DFT results

PBEsol predicts that CoRu3Ni2Si3 in I-4m2 has a net magnetic moment μ of 0.19 μB per atom.
LDA (VWN) gives TiVCN in P3m1 (on the lattice of TiNbCN) a net magnetic moment μ of 0.00 μB per atom.
r²SCAN predicts that Ce3Tl in Pm-3m, no. 221 has a net magnetic moment μ of 1.21 μB per atom.
PBEsol gives MnFePtNi9 in P4mm, no. 99 a net magnetic moment μ of 0.99 μB per atom.